Computed values

With PBEsol ΔSCF on r²SCAN geometries, we obtain for F on S's site next to P on S's site in 2H-MoS2 in P63/mmc (2H polytype, at the measured lattice, charge 0, atom: P with 3 Mo at 2.41 to 2.44 Å and 1 S at 3.12 Å, part of the defect) (remark: such values missed their lab check, which had only other elements) a ΔE_B(P 2p) relative to P_S (q = -1) of 0.43 eV.

With PBEsol ΔSCF on r²SCAN geometries, we obtain for Zn on Ga's site next to a vacancy of P in zinc-blende GaP in F-43m (charge 0, atom: P with 1 Zn at 2.29 Å and 3 Ga at 2.34 to 2.36 Å, 2.3 Å from the defect) (remark: such values missed their lab check, which had only other elements; one k-point can split like atoms by about 0.3 eV) a change in phosphorus 2p binding energy from its perfect-crystal value of -0.23 eV.

With PBEsol ΔSCF on r²SCAN geometries, we obtain for Cd on In's site next to Si on In's site in zinc-blende InP in F-43m (charge 0, atom: P with 1 Si at 2.26 Å, 2 In at 2.60 Å and 1 Cd at 2.61 Å, 2.3 Å from the defect) (remark: such values missed their lab check, which had only other elements; one k-point can split like atoms by about 0.3 eV) a change in phosphorus 2p binding energy from its perfect-crystal value of 0.19 eV.

Calculations on a P atom (bonded to 1 P at 2.36 Å and 3 In at 2.46 to 2.57 Å; bonded to the added P; 2.2 Å into the InP from the interface) at P on In's site (charge 0; 0.4 Å into the InP from the interface) in a stack of Al2O3/InP(001) stack (In-terminated substrate) with PBEsol ΔSCF on HSE06 geometries (remark: atoms' shifts narrowly missed their lab check; one small model of the interface; this charge may be bound only by the small cell) yield a P 2p core-level shift relative to the mean binding energy inside defect-free InP of -0.04 eV, a P 2p binding energy shift due to initial-state effects, relative to the line averaged over the InP interior before the defect is introduced of -0.13 eV and a final-state contribution to the P 2p binding-energy shift relative to the mean line inside defect-free InP of 0.09 eV.